## tetragonal PbTiO3 (P4mm), at 4 GPa
GLLB-SC results
remark: doubtful
electron effective mass: 0.94 m_0

## B2 Li1 Na1 O4 (I-4), uniaxially strained by -3.6% along [110]
SCAN results
calculated Eg: 7.47 eV

## phenacite-type trigermanium tetranitride
PBE+D3(BJ) results
remark: doubtful: it includes the strain energy of another functional's geometry
structural energy difference relative to the P31c form: 0.94 meV per atom

## MgIn2H8 (P-3m1)
PBE0@PBE results
calculated Eg: 4.75 eV

## C1 Si1 Ta1 Ti1 (R3m)
SevenNet-0 (machine-learned potential) results
volume: 13.4 Å^3/atom

## Fe1 Mn2 Sn1 (Fm-3m)
PBE results
E_form: 0.11 eV/atom

## wurtzite boron nitride
PBE results
bulk modulus K: 375 GPa
measured: bulk modulus 400 GPa (wurtzite, 300 K)

## Ta4NbCr3C4 (Pm)
r2SCAN results
crystallographic density Dx: 11.43 g/cm3
mean NN distance: 2.061 angstrom
a-axis length: 4.721 angstrom
lattice parameter b: 3.032 angstrom
lattice parameter c: 10.38 angstrom
conventional-cell β: 92.81 deg

## Co3 Rh3 Ti2 (P-4m2), biaxial ε∥ = +1%, (001) plane
PBE results
volume: 13.0 Å^3/atom

## O9 Sn1 Sr3 Ti2 (P4/mmm), ε = -2.4% along [001], all other strain components zero
rigid-ion Morse (force field) results
E(ε) − E(0): 6.669 meV per atom
stress along the uniaxial loading direction (positive for tension): -7.410 GPa

## Ge1 Si7 (P-43m), biaxial ε∥ = -2.25%, (001) plane
PBE results
remark: without LO-TO splitting
highest-frequency Γ mode without LO–TO splitting: 513 cm⁻¹

## B2 Co1 Pd1 (Pmn21)
PBE results
E_form: -0.18 eV/atom